Q: What does DFT (r2SCAN) give for Mn on the Co site (next to 11 Co and 1 Cr) in CrCo8 [I4/mmm, #139] (on 1 of 24 sublattice sites) (remark: doubtful: the cells may be in different spin or electronic states, so their differences needn't come from the stated change)?
A: The a-axis length is 7.535 Å, the c is 3.534 Å, the average bond length at the dopant site (12 nearest neighbors) is 2.528 Å and the atomic volume change ΔΩ/Ω_0 is -0.161 %.

Task: estimate the DFT-PBEsol result for a (110) thin film of Mg2YAg (roughly 7 angstroms thick).
Answer: a-axis length 4.962 Å, unit cell dimension b 7.018 Å, mean nearest-neighbour distance 2.905 Å and thickness t measured between outermost atomic centres 6.002 Å

Task: estimate the DFT (r2SCAN) result for CaLaZn [I4mm, #107].
Answer: a-axis length 3.662 Å and c 13.70 Å

Q: What does DFT (r2SCAN) give for Zr2C (dizirconium carbide) [C2/m, #12]?
A: The a-axis length is 5.787 Å, the unit cell dimension b is 3.339 Å and the c is 5.724 Å.

Q: What does DFT (r2SCAN) give for CdSnPSb [Cc, #9]?
A: The a-axis length is 8.844 Å, the unit cell dimension b is 8.854 Å, the c is 7.468 Å and the conventional-cell β is 125.3 degrees.

Q: What does hybrid DFT (HSE06) give for W on the Ge site in scheelite-type hafnium germanate (on 1 of 4 sublattice sites)?
A: The a-axis length is 4.908 Å, the c is 10.46 Å, the average bond length at the dopant site (4 nearest neighbors) is 1.938 Å and the atomic volume change ΔΩ/Ω_0 is 1.784 %.

Task: estimate the hybrid DFT (HSE06) result for Si substituting for N (next to 2 Ga and 2 In) in InGa4N5 [Imm2] (1 in 15).
Answer: a-axis length 3.239 Å, unit cell dimension b 16.78 Å, c 4.653 Å, average bond length at the dopant site (4 nearest neighbors) 2.359 Å and atomic volume change ΔΩ/Ω_0 4.443 %

Task: estimate the DFT (r2SCAN) result for I on the S site in Ag2ZnSnS4 (silver zinc tin sulfide) [I-42m, #121] (on 1 of 16 sublattice sites).
Answer: a-axis length 5.544 Å, c 12.28 Å, average bond length at the dopant site (4 nearest neighbors) 2.907 Å and atomic volume change ΔΩ/Ω_0 2.856 %

Q: What does DFT (r2SCAN) give for Zn on the Al site (site 3 of 3) in Sr2Au3AgAl4 [C222, #21] (on 1 of 12 sublattice sites)?
A: The a-axis length is 6.297 Å, the unit cell dimension b is 6.304 Å, the c is 10.73 Å, the average bond length at the dopant site (5 nearest neighbors) is 2.653 Å and the atomic volume change ΔΩ/Ω_0 is -0.025 %.

Task: estimate the hybrid DFT (HSE06) result for Lu2MoO6 [I-42m, #121].
Answer: a-axis length 4.020 Å and c 15.13 Å

Q: What does DFT (r2SCAN) give for GeSi6 [R-3m, #166]?
A: The a-axis length is 3.870 Å and the c is 66.33 Å.

Q: What does DFT-PBEsol give for MnPdP [P-62m]?
A: The a-axis length is 5.995 Å and the c is 3.635 Å.

Q: What does DFT (r2SCAN) give for Ag substituting for Pd (13-fold site) in Pd6Sn2Te [P-62m] (1 in 18)?
A: The a-axis length is 7.506 Å, the c is 3.230 Å, the average bond length at the dopant site (13 nearest neighbors) is 2.996 Å and the atomic volume change ΔΩ/Ω_0 is 0.857 %.

Q: What does DFT (r2SCAN) give for Ba6PtNi [P-31c]?
A: The a-axis length is 7.800 Å, the c is 14.89 Å, the mass density is 4.561 g cm⁻³, the mean nearest-neighbour distance is 3.148 Å and the smallest interatomic separation is 3.147 Å.

Q: What does DFT (r2SCAN) give for Sr on the K site in vacancy-ordered double perovskite potassium hexachlorotitanate (on 1 of 8 sublattice sites)?
A: The a-axis length is 9.770 Å, the average bond length at the dopant site (12 nearest neighbors) is 3.349 Å and the atomic volume change ΔΩ/Ω_0 is -1.548 %.

Q: What does DFT-PBEsol give for Co on the Fe site in linzhiite (iron disilicide) (25% Co-doped)?
A: The a-axis length is 2.679 Å, the c is 5.110 Å, the average bond length at the dopant site (8 nearest neighbors) is 2.353 Å and the atomic volume change ΔΩ/Ω_0 is 0.235 %.